Simulation summary

polar Pca2_1 HfO2(001) slab between the (110) faces of two molybdenum electrodes shorted together, 8 cation planes thick, bcc Mo strained to fit the film, abrupt single-domain model, polarization counted from cubic fluorite, with 1 O added for each outermost cation at its top interface, polarized away from the top interface | TASK on r2SCAN+rVV10 geometries (remark: the same calculation in HSE06 missed its lab check) | electron barrier (interface that the polarization points away from) 2.91 eV | electron barrier (interface that the polarization points toward) 2.81 eV | hole barrier (interface that the polarization points away from) 2.92 eV | hole barrier (interface that the polarization points toward) 3.03 eV
a shorted capacitor of polar (Pca21) Hf0.5Zr0.5O2 (111) between Re(0001) electrodes, 6 cation planes thick, ordered alloy, hcp Re strained to fit the film, abrupt single-domain model, polarization counted from cubic fluorite | RPBE on r2SCAN+rVV10 geometries (remark: the same calculation in HSE06 missed its lab check) | electron barrier (interface that the polarization points away from) 1.47 eV | electron barrier (interface that the polarization points toward) 1.61 eV | hole barrier (interface that the polarization points away from) 2.67 eV | hole barrier (interface that the polarization points toward) 2.52 eV
shorted metal-ferroelectric-metal structure of Pca2_1 Hf0.5Zr0.5O2(001) with N-terminated TiN(111) as top and bottom electrodes, 10 cation planes thick, ordered alloy, rock-salt TiN strained to fit the film, abrupt single-domain model, polarization counted from cubic fluorite | PBEsol with a finer k-mesh on r2SCAN+rVV10 geometries (remark: the same calculation in HSE06 missed its lab check; an electrode reconstructed) | electron barrier (interface that the polarization points away from) 2.32 eV | electron barrier (interface that the polarization points toward) 3.86 eV | hole barrier (interface that the polarization points away from) 1.74 eV | hole barrier (interface that the polarization points toward) 0.20 eV
polar Pca2_1 ZrO2(001) slab between the (110) faces of two tungsten electrodes shorted together, 8 cation planes thick, bcc W strained to fit the film, abrupt single-domain model, polarization counted from cubic fluorite, with 1 O added for each outermost cation at its top interface, polarized away from the top interface | PBEsol with a finer k-mesh on r2SCAN+rVV10 geometries (remark: the same calculation in HSE06 missed its lab check) | electron barrier (interface that the polarization points away from) 1.59 eV | electron barrier (interface that the polarization points toward) 1.68 eV | hole barrier (interface that the polarization points away from) 2.25 eV | hole barrier (interface that the polarization points toward) 2.17 eV
a shorted capacitor of polar (Pca21) ZrO2 (111) between Ru(0001) electrodes, 6 cation planes thick, hcp Ru strained to fit the film, abrupt single-domain model, polarization counted from cubic fluorite, with 1/2 O removed and 1/2 F added for each outermost cation at its top interface, polarized away from the top interface | PBEsol with a finer k-mesh on r2SCAN+rVV10 geometries (remark: the same calculation in HSE06 missed its lab check) | electron barrier (interface that the polarization points away from) 1.17 eV | electron barrier (interface that the polarization points toward) 1.59 eV | hole barrier (interface that the polarization points away from) 2.64 eV | hole barrier (interface that the polarization points toward) 2.22 eV
shorted metal-ferroelectric-metal structure of Pca2_1 Hf0.5Zr0.5O2(001) with O-terminated RuO2(100) as top and bottom electrodes, 8 cation planes thick, ordered alloy, rutile RuO2 strained to fit the film, abrupt single-domain model, polarization counted from cubic fluorite, with 1/2 O removed and 1/2 F added for each outermost cation at its top interface, polarized toward the top interface | HSE06 band edges on the r2SCAN+rVV10 line-up (remark: this method missed its lab check; an electrode reconstructed) | electron barrier (interface that the polarization points away from) 4.03 eV | electron barrier (interface that the polarization points toward) 2.62 eV | hole barrier (interface that the polarization points away from) 1.72 eV | hole barrier (interface that the polarization points toward) 3.13 eV
short-circuited SrRuO3(001)/wurtzite GaN(0001)/SrRuO3(001) capacitor with RuO2-terminated electrodes, 8 cation planes thick, cubic perovskite SrRuO3 strained to fit the film, single domain | RPBE on r2SCAN+rVV10 geometries (remark: the same calculation in HSE06 missed its lab check; an electrode reconstructed; an interface reacted; a band edge may be pinned at the Fermi level; in GaN, electron barriers came out too high and hole barriers too low) | electron barrier (interface that the polarization points away from) 1.35 eV | electron barrier (interface that the polarization points toward) 0.24 eV | hole barrier (interface that the polarization points away from) 0.68 eV | hole barrier (interface that the polarization points toward) 1.79 eV
a shorted capacitor of wurtzite Al0.67Sc0.33N (0001) on Mo(110) and under Ti-ended TiN(111), 8 cation planes thick, ordered alloy with zigzag chains of the rarer cation, bcc Mo and rock-salt TiN strained to fit the film, abrupt single-domain model, polarized toward the top interface | PBEsol with a finer k-mesh on r2SCAN+rVV10 geometries (remark: the same calculation in HSE06 missed its lab check; the top electrode is strained by up to 5.6%) | electron barrier (interface that the polarization points away from) 0.88 eV | electron barrier (interface that the polarization points toward) 1.50 eV | hole barrier (interface that the polarization points away from) 2.03 eV | hole barrier (interface that the polarization points toward) 1.41 eV
shorted MIM capacitor with a wurtzite AlN(0001) dielectric and Ni(001) electrodes, 8 cation planes thick, fcc Ni strained to fit the film, abrupt single-domain model | PBEsol with a finer k-mesh on r2SCAN+rVV10 geometries (remark: the same calculation in HSE06 missed its lab check; the electrode is strained by up to 5.8%) | electron barrier (interface that the polarization points away from) 2.52 eV | electron barrier (interface that the polarization points toward) 2.63 eV | hole barrier (interface that the polarization points away from) 1.70 eV | hole barrier (interface that the polarization points toward) 1.59 eV
a shorted capacitor of tetragonal (P4mm) PbTiO3 (001) between Fe(001) electrodes, 17 cation planes thick, ending in PbO, bcc Fe strained to fit the film, abrupt single-domain model | LDA on r2SCAN+rVV10 geometries (remark: the same calculation in HSE06 missed its lab check; carriers spilled into the film in r2SCAN+rVV10, so barriers and fields reflect a pinned band edge, not the interface; electrons in the film probably pin an interface's barrier) | electron barrier (interface that the polarization points away from) 0.47 eV | electron barrier (interface that the polarization points toward) -0.09 eV | hole barrier (interface that the polarization points away from) 1.14 eV | hole barrier (interface that the polarization points toward) 1.70 eV
a shorted capacitor of wurtzite Al0.67Sc0.33N (0001) between Pt(111) electrodes, 8 cation planes thick, ordered alloy with zigzag chains of the rarer cation, fcc Pt strained to fit the film, abrupt single-domain model, with Nb in place of the metal of the electrode's first plane at its top interface, polarized toward the top interface | RPBE on r2SCAN+rVV10 geometries (remark: the same calculation in HSE06 missed its lab check; an electrode reconstructed) | electron barrier (interface that the polarization points away from) 1.63 eV | electron barrier (interface that the polarization points toward) 1.50 eV | hole barrier (interface that the polarization points away from) 1.29 eV | hole barrier (interface that the polarization points toward) 1.42 eV
a shorted capacitor of wurtzite ZnO (0001) between N-ended WN(0001) electrodes, 8 cation planes thick, NiAs-type WN strained to fit the film, abrupt single-domain model | PBEsol with a finer k-mesh on r2SCAN+rVV10 geometries (remark: the same calculation in HSE06 missed its lab check; an electrode reconstructed; a band edge is near the Fermi level in r2SCAN+rVV10, so carriers may spill into the film) | electron barrier (interface that the polarization points away from) -0.22 eV | electron barrier (interface that the polarization points toward) 0.06 eV | hole barrier (interface that the polarization points away from) 0.92 eV | hole barrier (interface that the polarization points toward) 0.65 eV
monoclinic-phase (P21/c) ZrO2 (001) capacitor with shorted O-terminated IrO2(100) top and bottom electrodes, 8 cation planes thick, clamped to the polar phase's lattice, twofold axis a along the polar phase's long axis, rutile IrO2 strained to fit the film, single domain | HSE06 band edges on the r2SCAN+rVV10 line-up (remark: this method missed its lab check; an electrode reconstructed) | electron barrier (mean of both interfaces) 2.48 eV | hole barrier (mean of both interfaces) 2.80 eV
short-circuited thin-film capacitor of (001)-oriented P4mm PbTiO3 contacted by the SrO planes of two SrRuO3(001) electrodes, 17 cation planes thick, ending in TiO2, cubic perovskite SrRuO3 strained to fit the film, abrupt single-domain model, with Nb in place of all the outermost cations at its top interface, polarized away from the top interface | PBEsol on r2SCAN+rVV10 geometries (remark: the same calculation in HSE06 missed its lab check; sensitive to the k-mesh; carriers spilled into the film in r2SCAN+rVV10, so barriers and fields reflect a pinned band edge, not the interface; electrons in the film probably pin an interface's barrier) | electron barrier (interface that the polarization points away from) 0.20 eV | electron barrier (interface that the polarization points toward) -0.30 eV | hole barrier (interface that the polarization points away from) 1.45 eV | hole barrier (interface that the polarization points toward) 1.96 eV
polar Pca2_1 ZrO2(001) slab between the (111) faces of two palladium electrodes shorted together, 8 cation planes thick, fcc Pd strained to fit the film, abrupt single-domain model, polarization counted from cubic fluorite | PBEsol in Quantum ESPRESSO on r2SCAN+rVV10 geometries (remark: the same calculation in HSE06 missed its lab check; the electrode is strained by up to 5.9%) | electron barrier (interface that the polarization points away from) 1.88 eV | electron barrier (interface that the polarization points toward) 2.53 eV | hole barrier (interface that the polarization points away from) 1.96 eV | hole barrier (interface that the polarization points toward) 1.31 eV
a shorted capacitor of wurtzite Zn0.67Mg0.33O (0001) between Au(111) electrodes, 8 cation planes thick, ordered alloy with zigzag chains of the rarer cation, fcc Au strained to fit the film, abrupt single-domain model | RPBE on r2SCAN+rVV10 geometries (remark: the same calculation in HSE06 missed its lab check; an electrode reconstructed) | electron barrier (interface that the polarization points away from) 0.94 eV | electron barrier (interface that the polarization points toward) 0.41 eV | hole barrier (interface that the polarization points away from) 0.91 eV | hole barrier (interface that the polarization points toward) 1.45 eV